Simulation summary

compound	symmetry	theory	modulus of rigidity [GPa]	Young's modulus of elasticity [GPa]
orthorhombic potassium tin trichloride	No. 62	r2SCAN+rVV10	8	21
PaTc3B2	P6/mmm	DFT-r2SCAN	35	100